Computed values

[DFT-r2SCAN] Sr2ZnO3 in No. 15: formation energy = -2.5 eV per atom
[DFT-r2SCAN] TiOsSi in Ima2: formation energy = -0.8 eV per atom